r2SCAN+rVV10 run on yttrium–gadolinium co-doped tetragonal Hf0.5Zr0.5O2 (P42/nmc), on 3.12% and 3.12% of cation sites respectively, with 1.56% of O sites vacant as compensation, no applied stress, one SQS realization with cell contents Hf15Zr15YGdO63 (remark: this method missed its lab check) finished: mean static relative permittivity at constant strain = 47.1, minimum principal static dielectric constant (clamped, constant strain) = 20.7, second-largest principal static permittivity at constant strain = 55.1, highest principal static relative permittivity at constant strain = 65.4
harmonic transition-state theory on RPBE//rev-vdW-DF2 run on SiHBr3_ad → SiHBr2_ad + Br_ad on TiSi2(021) (C49 phase, Si termination, axes b > c > a) (remark: the saddle is mainly another motion than the bond's breaking; further bonds break past the saddle; the reactant is unbound in this method, so this means little) finished: log10 of the forward rate constant in s⁻¹ at 200 °C = 7.4, log10 of the forward rate constant in s⁻¹ at 300 °C = 8.3, log10 of the forward rate constant in s⁻¹ at 400 °C = 8.9